DFT results

(2×2)-O/Ru(0001) (0.25 ML, hcp hollow), surface O atom (bonded to 2 Ru, and to Si of the adsorbate; 0.5 Å above the adsorbate-free surface's top heavy atom) beside intact adsorbed SiF2, coverage 0.99 per nm²
functional: r2SCAN+rVV10
remark: a bond of the surface opens
interatomic distance between bonded O and Ru atoms: 2.17 Å
d(O–Si_ads): 1.67 Å